First-principles data

With r²SCAN+rVV10, we obtain for Hg₃ZnSe₄ [I4̄2m] a lightness in the CIE L*a*b* color space of 64, a CIE a* of -5, a yellowness (b*) of -1 and a chroma in the CIE L*a*b* colour space of 5.
Calculations on Pd₃Pt₅ [P4/mmm] with DFT-r2SCAN yield a plasma energy ħω_p of 6.95 eV, an rms Fermi velocity ⟨v_F²⟩^(1/2) of 4.17 ×10⁵ m/s, a product of electrical resistivity ρ and carrier mean free path λ of 5.21 ×10⁻¹⁶ Ω m², a minimum plasma frequency of 6.57 eV, a maximum Drude plasma frequency of 7.13 eV and a ρ × λ (best axis) of 4.90 ×10⁻¹⁶ Ω m².
With DFT-r2SCAN, we obtain for In8Ga [I4/mmm] a lightness in the CIE L*a*b* color space of 96, a CIE a* of 0.00, a yellowness (b*) of 0.00 and a chroma in the CIE L*a*b* colour space of 0.00.
Calculations on Y₄Ag₂AuGa [R3̄m] with DFT-r2SCAN yield an imaginary part of the dielectric constant due to interband transitions at 3 eV of 11 and an imaginary part of the dielectric constant due to interband transitions at 5 eV of 5.2.
Calculations on La2NiZn3Ga4 [P-4m2] with DFT-r2SCAN yield a Zn 3d orbital occupancy per atom of 9.9, a barycentre of the filled part of the Zn 3d band referenced to the Fermi energy of -7.55 eV, a Ga 4s orbital occupancy per atom of 1.3, a barycentre of the filled part of the Ga 4s band referenced to the Fermi energy of -6.41 eV, a Ga 4p orbital occupancy per atom of 2.6 and a barycentre of the filled part of the Ga 4p band referenced to the Fermi energy of -2.62 eV.
Calculations on hafnium diphosphide [P4/nmm] with DFT-r2SCAN yield a Hf 5d PDOS at EF (states/eV/Hf atom) of 0.27 and a P 3p PDOS at EF (states/eV/P atom) of 0.29.
With DFT-r2SCAN, we obtain for ZnGaAsS [R3m] a shear modulus of 42.0 GPa, an E of 106 GPa, a Poisson ratio (ν) of 0.26, a mass per unit volume of 4.72 g/cm3, a modulus of hydrostatic compression of 73.8 GPa and a universal anisotropy factor AU of 0.61.
Calculations on MoPd₃Cu₂ [P4/mmm] with DFT-r2SCAN yield a shear modulus of 76.2 GPa, an E of 202 GPa, a Poisson ratio (ν) of 0.33, a mass per unit volume of 10.9 g/cm3, a modulus of hydrostatic compression of 195 GPa and a universal anisotropy factor AU of 1.1.
Calculations on C₁₇H₂₃NO₄ [P1] with r²SCAN+rVV10 yield an electron effective mass along a direction 2° from [100] of 1.1 m₀ and an effective electron mass at 7° to the b* axis of 2.2 m₀.
With r²SCAN+rVV10, we obtain for C5H5AlBr3N [P21/c] a N 2p orbital occupancy per atom of 3.6, a DOS-weighted average of E − E_VBM over occupied N 2p states of -4.95 eV, a H 1s orbital occupancy per atom of 0.7, a DOS-weighted average of E − E_VBM over occupied H 1s states of -5.40 eV, an Al 3p orbital occupancy per atom of 1.0 and a DOS-weighted average of E − E_VBM over occupied Al 3p states of -2.28 eV.
Calculations on Ba₆Pd₃Ag [P2₁/m] with DFT-r2SCAN yield a plasma energy ħω_p of 1.48 eV, an rms Fermi velocity ⟨v_F²⟩^(1/2) of 2.18 ×10⁵ m/s, a product of electrical resistivity ρ and carrier mean free path λ of 53.9 ×10⁻¹⁶ Ω m², a minimum plasma frequency of 1.17 eV, a maximum Drude plasma frequency of 1.74 eV and a ρ × λ (best axis) of 42.3 ×10⁻¹⁶ Ω m².
Calculations on Zr2TiAl [Fm-3m] with DFT-r2SCAN yield a Zr 4d orbital occupancy per atom of 3.1, a barycentre of the filled part of the Zr 4d band referenced to the Fermi energy of -1.49 eV, a Ti 3d orbital occupancy per atom of 2.8, a barycentre of the filled part of the Ti 3d band referenced to the Fermi energy of -1.05 eV, an Al 3p orbital occupancy per atom of 2.5 and a barycentre of the filled part of the Al 3p band referenced to the Fermi energy of -2.16 eV.